Calculated properties

crystal	symmetry	system	functional	remark	result
trigonal NbMoSe₃Te	P3m1, trigonal	-	r2SCAN+D3(BJ)	without LO-TO splitting	ω_max(Γ) 310 cm⁻¹
Cd2SSe	P-4m2	+3% biaxial strain in the (110) plane	B3LYP	-	theoretical E_g^dir 1.720 eV
tetragonal ZrMoSi₆	P4/mmm, tetragonal	in the ZrMoAl₆ lattice	HISS	-	theoretical band-gap energy 0.00 eV
Lu5C	R-3m	-	HSE06	-	ΔE_f -0.19 eV/atom